Simulation summary

With r²SCAN, we obtain for LaZrRh2 (P4/mmm) an unscreened free-carrier plasma energy ħω_p of 4.45 eV, a smallest eigenvalue of the unscreened plasma frequency tensor of 4.32 eV, a lowest volume plasmon energy E_p of 11.37 eV, a −Re(ε)/Im(ε) at a wavelength of 633 nm of 0.16, a fraction of incident sunlight absorbed by an opaque specimen of 41 % and a daylight transmission at 10 nm thickness of 27 %.
Calculations on Pd7Y3P4 (C2/m) with r²SCAN yield an absorption cross section per unit volume of a small sphere in water from 400 to 700 nm of 14 μm²/μm³ and an absorption cross section per unit volume of a small sphere in water from 700 to 1350 nm of 6.8 μm²/μm³.
With r2SCAN+rVV10, we obtain for ordered Ba1.5Ca0.5Pd (C2/m) a principal component of the electric field gradient at the calcium site of 1.18 ×10²¹ V/m², a η_Q(Ca) of 0.07, a magnitude of the Ca quadrupole coupling constant of 1.16 MHz and a maximum calcium nuclear quadrupole resonance (NQR) frequency of 0.249 MHz.
Calculations on BiMg2Br (Cmcm) with HSE yield a calculated electronic band gap of 1.72 eV.